Calculated properties

| Crystal | Symmetry | Functional | Result |
|---|---|---|---|
| Ca3Ag8Zn | R3m, no. 160 | r²SCAN | occupation n_4d per Ag atom 9.9; Ag 4d-band center vs. EF (occupied states) -5.06 eV; occupation n_3d per Zn atom 10; Zn 3d-band center vs. EF (occupied states) -7.32 eV |
| La2Rh4PtB4 | Fmmm, no. 69 | r²SCAN | real relative permittivity (n² − k²) at 633 nm 1.2; imaginary part of the dielectric function at 633 nm 18 |
| Ba2MgAg3Al4 | P-4m2 | r²SCAN | elastic constant C11 82.5 GPa; elastic constant C12 24.7 GPa; elastic constant C13 44.8 GPa; elastic constant C33 61.9 GPa; elastic constant C44 30.1 GPa; elastic constant C66 14.3 GPa |
| murdochite-type Ni6MnO8 | Fm-3m | r2SCAN+U | average electron effective mass 1.20 m0 |
| BiRu2O6 | P-31m, no. 162 | r²SCAN | rigidity modulus 63.3 GPa; E 166 GPa; lateral contraction ratio ν 0.31; D_calc 7.31 g/cm3; modulus of hydrostatic compression 140 GPa; AU 0.59 |
| Tl3Sm2HoTe6 | C2/m, no. 12 | r2SCAN+rVV10 | occupation n_6s per Tl atom 1.9; occupied Tl 6s band center relative to the valence band maximum -5.41 eV; occupation n_6p per Tl atom 1.0; occupation n_5d per Sm atom 1.9; occupation n_5d per Ho atom 1.9; occupation n_5s per Te atom 1.7 |
| Sr2PdAu3As4 | P-4m2, no. 115 | r²SCAN | Fermi-level DOS projected onto Sr 4d orbitals (per eV per Sr atom) 0.21; Fermi-level DOS projected onto Pd 4d orbitals (per eV per Pd atom) 0.45; Fermi-level DOS projected onto Au 5d orbitals (per eV per Au atom) 0.15; Fermi-level DOS projected onto As 4s orbitals (per eV per As atom) 0.033; Fermi-level DOS projected onto As 4p orbitals (per eV per As atom) 0.50 |
| Ba2YO4 | I4/mmm, no. 139 | r²SCAN | CIE L* 49; CIELAB a* 27; CIELAB b* 37; C* value in CIELAB color space 45 |